When hexagonal intermetallic Tc3Ir (#194) is calculated with r²SCAN, the smallest technetium–technetium separation d_min is 2.65 Å and the minimum Tc–Ir interatomic distance is 2.71 Å.